Task: estimate the PBE result for a two-dimensional crystal of PtSTe (remark: doubtful).
Answer: ionisation energy 4.76 eV